DFT results

Compound; Space group; System; Theory; Lattice thermal conductivity (kL) [W m⁻¹ K⁻¹]; Lattice thermal conductivity without isotope scattering [W m⁻¹ K⁻¹]; Lattice thermal conductivity at a grain size of 100 nm [W m⁻¹ K⁻¹]; Phonon thermal diffusivity [mm²/s]; Volumetric specific heat at constant volume [MJ/(m³ K)]; Specific-heat-weighted anharmonic phonon linewidth in percent of frequency
CaZnOSe; P63mc; at 300 K; r2SCAN; 5.3; 5.4; 3.7; 2.7; 1.98; 1.7